[DFT (PBEsol)] tin at the (10-12)[1-210] symmetric tilt grain boundary in hcp ruthenium, one solute per 0.69 nm² of boundary area (remark: the same calculation in r2SCAN missed its lab check): segregation energy at the most stable site, relative to a substitutional site in bulk Ru (negative = favorable segregation) = -0.55 eV
[DFT (PBEsol)] Co at the Ru(0001)/β-Si3N4(0001) coincidence interface, 1.58 nm² of interface per solute atom, surface cell ratio 25:3, relative rotation 30°, residual Si3N4 strain 2.6% / 2.6% (remark: not checked against measurements; an idealized interface, with no sites tried inside the Si3N4): segregation energy at the most stable site, relative to a substitutional site in bulk Ru (negative = favorable segregation) = -0.81 eV
[RPBE] manganese at the coincidence-lattice interface of ruthenium (0001) with the nitrogen-terminated (111) face of TiN, 1.01 nm² of interface per solute atom, surface cell ratio 16:13, relative rotation 13.9°, residual TiN strain 0.3% / 0.3% (remark: not checked against measurements; an idealized interface, with no sites tried inside the TiN): segregation energy at the most stable site, relative to a substitutional site in bulk Ru (negative = favorable segregation) = -0.79 eV
[r2SCAN meta-GGA] Ti at the coincidence boundary between Ru (0001) and 3C-SiC (111) terminated by Si, substitutional at the most loosely packed Ru site, 0.76 nm² per solute, 4:3 supercell matching, rotation 30°, in-plane strain in SiC of 1.4% and 1.4% (remark: not checked against measurements; an idealized interface, with no sites tried inside the SiC): segregation energy relative to a substitutional site in bulk Ru (negative = favorable segregation) = -0.95 eV